Computed values

[DFT-PBEsol] IrNiHf2 (space group No. 225) (remark: without LO-TO splitting): highest phonon wavenumber at q = 0 (without LO–TO splitting) = 152 cm-1
[HSE12s] GaVF6 (space group No. 148), +1.5% isotropic strain within the (0001) plane (remark: without LO-TO splitting): highest phonon wavenumber at q = 0 (without LO–TO splitting) = 694 cm-1